Computed values

* a-InGaZnO4 (cooled at 3 K/ps) with interstitial H, total charge +1, hydroxyl O with neighbours Ga (1.87 Å) and Zn (2.00 Å), 1.73 Å between H and the next O: r²SCAN (remark: a learned potential made the glass; this method's wavenumbers just missed their lab check) harmonic O-H stretching frequency 3235 1/cm, O-H bond length 0.989 angstrom, net charge on H by Bader partitioning 0.61 e